Computed values

Calculations on Y2Ni3GaSn4 (space group #115) with r2SCAN yield a field gradient Vzz (Y) of 4.79 ×10²¹ V/m², a field gradient's asymmetry (Y) of 0.18, a field gradient Vzz (Ga) of -2.74 ×10²¹ V/m², a field gradient's asymmetry (Ga) of 0.00, a quadrupole coupling size (Ga) of 11.3 MHz and a highest NQR line (Ga) of 5.66 MHz. Calculations on Pd6BiSb (space group P4/mmm) with r2SCAN yield a volume of 16.8 Å³ per atom. With r2SCAN, we obtain for RaLaF5 (space group #15) a volume of 17.3 Å³ per atom. With r2SCAN, we obtain for NaTa(BO3)2 (space group #148) a nearest neighbours (B–O) of 1.37 Å, a nearest neighbours (Ta–O) of 1.98 Å and a nearest neighbours (Na–O) of 2.48 Å. Calculations on RbKPbBr4 (space group #107) with r2SCAN+rVV10 yield a hole mass (in the ab plane) of 0.21 m_e. Calculations on Cs2LiNd(BO3)2 (space group Pbcm) with r2SCAN yield a field gradient Vzz (Cs) of 7.72 ×10²¹ V/m², a field gradient's asymmetry (Cs) of 0.78, a quadrupole coupling size (Cs) of 0.640 MHz, a highest NQR line (Cs) of 0.128 MHz, a field gradient Vzz (Li) of 0.116 ×10²¹ V/m² and a field gradient's asymmetry (Li) of 0.55. With r2SCAN, we obtain for YbRuIrSi2 (space group #119) an interband ε2 (0.5 eV) of 53, an interband ε2 (0.75 eV) of 36, an interband ε2 (1 eV) of 24, an interband ε2 (1.25 eV) of 15, an interband ε2 (1.5 eV) of 14 and an interband ε2 (2 eV) of 16. Calculations on K3NaIn2Br6 (space group C2/m) with r2SCAN+rVV10 yield a formation energy of -1.50 eV per atom. Calculations on WFeP (space group Pnma) with r2SCAN yield a mean Bader charge (W) of 0.91 e, a mean Bader charge (Fe) of 0.07 e and a mean Bader charge (P) of -0.99 e. With r2SCAN+rVV10, we obtain for Na2PuBr2Cl4 (space group #12) a site moments (Pu) of 3.89 μB and a site moments (Br) of -0.03 μB. With r2SCAN, we obtain for Ag6AlSb (space group #123) a formation energy of 0.02 eV per atom. Calculations on YNi2Al3 (space group P6/mmm) with r2SCAN yield a unscreened plasma energy of free electrons of 4.07 eV, a least unscreened plasma energy over polarisations of 3.66 eV, a lowest plasmon of 15.55 eV, a plasmonic quality −ε1/ε2 at 633 nm of 0.00, a sunlight absorbed by an opaque piece of 39 % and a daylight through a 10 nm film of 31 %. Calculations on ordered ZnGa4.5Al0.5 (space group #123) with r2SCAN yield a resistivity times mean free path along worst axis of 6.57 ×10⁻¹⁶ Ω m². Calculations on Ti3RhGe2 (space group #71) with r2SCAN yield a reflectance (450 nm) of 48 %, a reflectance (550 nm) of 50 %, a reflectance (633 nm) of 56 % and a reflectance (650 nm) of 56 %. Calculations on NiTi2(PO4)3 (space group R-3c) with r2SCAN+U yield a site moments (Ni) of 1.77 μB and a site moments (Ti) of 0.38 μB. Calculations on Pd4Cu5Si (space group #2) with r2SCAN yield a mean Bader charge (Pd) of -0.41 e, a mean Bader charge (Cu) of 0.17 e and a mean Bader charge (Si) of 0.78 e.